| Compound | Case | Functional | Remark | 0/-1 trap level above the Si0.5Ge0.5 valence band edge [eV] | Thermodynamic transition level (0/-1), energy below the conduction band edge of Si0.5Ge0.5 [eV] | ε(0/-1) − E_VBM, a-SiO2 [eV] | Trap depth below the conduction band of amorphous SiO2, 0/-1 transition [eV] |
|---|---|---|---|---|---|---|---|
| single germanium vacancy near the boundary between SiO2 and (001) Si0.5Ge0.5 pseudomorphically strained to silicon | 3.3 Å deep in Si0.5Ge0.5 from interface 2, site coordinated by 2 Ge and 2 Si | DFT-HSE06 | one site in one model; a nearby site is lower; a lower state of another sort isn't counted; not converged with the cell's size; this method missed its lab check | 0.08 | 0.66 | 4.76 | 2.71 |